Calculated properties

When conduction-band electrons in Ca3BO3P [P6_3/mmc] is calculated with HSE06 + SOC, the Seebeck coefficient at 900 K and a carrier concentration of 1e+18 cm⁻³ is -654 μV K⁻¹, the Seebeck coefficient at 900 K and a carrier concentration of 1e+19 cm⁻³ is -459 μV K⁻¹, the Seebeck coefficient at 900 K and a carrier concentration of 1e+20 cm⁻³ is -284 μV K⁻¹ and the Seebeck coefficient at 900 K and a carrier concentration of 1e+21 cm⁻³ is -146 μV K⁻¹.
We ran r2SCAN + SOC on conduction-band electrons in Sr3GeO [Pnma] (remark: The undoped crystal's own electrons and holes change the coefficient by 10 μV/K or more up to 10¹⁸ per cm³ at 600 K and up to 10¹⁹ at 900 K, and the second set's often at heavier doping and lower temperature too. Those values hang on the gap, and on giving electrons and holes the same relaxation time. r2SCAN usually makes a gap too narrow. HSE06 gives these bands a gap of 0.70 eV) and found that its Seebeck coefficient at 900 K and a carrier concentration of 1e+21 cm⁻³ is -71 μV K⁻¹.
When conduction-band electrons in TaLaO4 [I4_1/a] is calculated with HSE06 + SOC, the Seebeck coefficient at 900 K and a carrier concentration of 1e+18 cm⁻³ is -816 μV K⁻¹, the Seebeck coefficient at 900 K and a carrier concentration of 1e+19 cm⁻³ is -618 μV K⁻¹, the Seebeck coefficient at 900 K and a carrier concentration of 1e+20 cm⁻³ is -420 μV K⁻¹ and the Seebeck coefficient at 900 K and a carrier concentration of 1e+21 cm⁻³ is -220 μV K⁻¹.
We ran HSE06 + SOC on holes in ordered Sn0.5Ge0.5Te [Pnma] and found that its Seebeck coefficient at 900 K and a carrier concentration of 1e+18 cm⁻³ is -104 μV K⁻¹, its Seebeck coefficient at 900 K and a carrier concentration of 1e+19 cm⁻³ is 137 μV K⁻¹, its Seebeck coefficient at 900 K and a carrier concentration of 1e+20 cm⁻³ is 239 μV K⁻¹ and its Seebeck coefficient at 900 K and a carrier concentration of 1e+21 cm⁻³ is 84 μV K⁻¹.
We ran HSE06 + SOC on holes in CuLi3O3 [P4_2/mnm] (remark: The holes are so heavy that they may hop rather than move in bands, which the calculation assumes) and found that its Seebeck coefficient at 900 K and a carrier concentration of 1e+18 cm⁻³ is 890 μV K⁻¹, its Seebeck coefficient at 900 K and a carrier concentration of 1e+19 cm⁻³ is 692 μV K⁻¹, its Seebeck coefficient at 900 K and a carrier concentration of 1e+20 cm⁻³ is 494 μV K⁻¹ and its Seebeck coefficient at 900 K and a carrier concentration of 1e+21 cm⁻³ is 295 μV K⁻¹.
When electrons in SrCd2P2 [P-3m1] is calculated with HSE06 + SOC, the Seebeck coefficient at 900 K and a carrier concentration of 1e+18 cm⁻³ is -504 μV K⁻¹, the Seebeck coefficient at 900 K and a carrier concentration of 1e+19 cm⁻³ is -322 μV K⁻¹ and the Seebeck coefficient at 900 K and a carrier concentration of 1e+20 cm⁻³ is -194 μV K⁻¹.
We ran HSE06 + SOC on holes in CsB3H8 [Cmcm] and found that its Seebeck coefficient at 900 K and a carrier concentration of 1e+18 cm⁻³ is 844 μV K⁻¹, its Seebeck coefficient at 900 K and a carrier concentration of 1e+19 cm⁻³ is 646 μV K⁻¹, its Seebeck coefficient at 900 K and a carrier concentration of 1e+20 cm⁻³ is 447 μV K⁻¹ and its Seebeck coefficient at 900 K and a carrier concentration of 1e+21 cm⁻³ is 247 μV K⁻¹.
We ran HSE06 + SOC on holes in ZnGeO3 [Pnma] and found that its Seebeck coefficient at 900 K and a carrier concentration of 1e+18 cm⁻³ is 858 μV K⁻¹, its Seebeck coefficient at 900 K and a carrier concentration of 1e+19 cm⁻³ is 660 μV K⁻¹, its Seebeck coefficient at 900 K and a carrier concentration of 1e+20 cm⁻³ is 462 μV K⁻¹ and its Seebeck coefficient at 900 K and a carrier concentration of 1e+21 cm⁻³ is 265 μV K⁻¹.
When conduction-band electrons in BiB3O6 [Pca2_1] is calculated with r2SCAN + SOC, the Seebeck coefficient at 900 K and a carrier concentration of 1e+18 cm⁻³ is -728 μV K⁻¹, the Seebeck coefficient at 900 K and a carrier concentration of 1e+19 cm⁻³ is -529 μV K⁻¹, the Seebeck coefficient at 900 K and a carrier concentration of 1e+20 cm⁻³ is -332 μV K⁻¹ and the Seebeck coefficient at 900 K and a carrier concentration of 1e+21 cm⁻³ is -147 μV K⁻¹.
When holes in CaSb2Te4 [R-3m] is calculated with HSE06 + SOC, the Seebeck coefficient at 900 K and a carrier concentration of 1e+18 cm⁻³ is 63 μV K⁻¹.
We ran HSE06 + SOC on conduction-band electrons in PtCaGe2 [Immm] and found that its Seebeck coefficient at 900 K and a carrier concentration of 1e+21 cm⁻³ is -6 μV K⁻¹.
We ran r2SCAN + SOC on conduction-band electrons in Lu2Si2O7 [P4_32_12] and found that its Seebeck coefficient at 900 K and a carrier concentration of 1e+21 cm⁻³ is -70 μV K⁻¹.
We ran HSE06 + SOC on holes in Y2GeO5 [C2/c] and found that its Seebeck coefficient at 900 K and a carrier concentration of 1e+21 cm⁻³ is 178 μV K⁻¹.
We ran HSE06 + SOC on holes in BiAsSe3 [R3m] and found that its Seebeck coefficient at 900 K and a carrier concentration of 1e+18 cm⁻³ is -13 μV K⁻¹.
We ran HSE06 + SOC on holes in Pb5Zr4TiO15 [Cm] and found that its Seebeck coefficient at 900 K and a carrier concentration of 1e+18 cm⁻³ is 696 μV K⁻¹, its Seebeck coefficient at 900 K and a carrier concentration of 1e+19 cm⁻³ is 498 μV K⁻¹, its Seebeck coefficient at 900 K and a carrier concentration of 1e+20 cm⁻³ is 305 μV K⁻¹ and its Seebeck coefficient at 900 K and a carrier concentration of 1e+21 cm⁻³ is 140 μV K⁻¹.
When holes in TiSe3 [P2_1/m] is calculated with HSE06 + SOC, the Seebeck coefficient at 900 K and a carrier concentration of 1e+19 cm⁻³ is -7 μV K⁻¹.